## a-InGaZnO₄ (cooling rate 3 K/ps), O atom (bonded to 1 Ga and 2 Zn; 2.56 Å from the defect) at interstitial H (charge -1; as H on metal; nearest metals Ga at 1.6 Å, Zn at 1.8 Å, Zn at 2.5 Å, Ga at 2.6 Å and Zn at 2.7 Å)
LAK on r2SCAN geometries results
remark: such values missed their lab check; a learned potential made the glass; usually not the lowest form at this charge; the sign means little, as η is near 1
¹⁷O quadrupole coupling C_Q (eQV_zz/h): 3.19 MHz